Calculations on neutral vanadium on the Ni site (next to 2 Ni, 4 V and 6 Zr) in ZrVNi (Amm2) (vs. pure elements, 36 atoms/cell) with DFT-r2SCAN yield a formation energy of 0.7 eV.
Calculations on a neutral Se_i center in Cd3Zn3S5Se (P1) (vs. pure elements, 24 atoms/cell) with DFT-r2SCAN yield a formation energy of 1.6 eV.
With DFT-PBEsol, we obtain for a neutral Hg_Mg center in MgHgZn2Te4 (P3m1) (vs. pure elements, 32 atoms/cell) a formation energy of 1.4 eV.
Calculations on a neutral Cu_i center in LaHCl2 (R3m) (vs. pure elements, 28 atoms/cell) with r2SCAN+D3(BJ) (remark: doubtful: it includes the strain energy of another functional's geometry) yield a formation energy of 3.0 eV.